[r2SCAN] La₃Rh₂Al₄ (C2/m): permittivity at 633 nm (ε1) = -4.2, permittivity at 633 nm (ε2) = 17
[r2SCAN] Mn₃Sn₂Ge (P6/mmm), Mössbauer hyperfine parameters of 119Sn: isomer shift against CaSnO3 or SnO2 (Sn) = 1.80 mm/s, quadrupole splitting (Sn) = 1.91 mm/s, field gradient Vzz (Sn) = -23.1 ×10²¹ V/m², field gradient's asymmetry (Sn) = 0.00
[r2SCAN] Ti2NbV (F-43m): site moments (Nb) = 0.33 μB, site moments (V) = -2.01 μB
[r2SCAN] Ti3NbIn2C2 (P3m1): interband ε2 (0.5 eV) = 40, interband ε2 (0.75 eV) = 43, interband ε2 (1 eV) = 33, interband ε2 (1.25 eV) = 24, interband ε2 (1.5 eV) = 24, interband ε2 (2 eV) = 20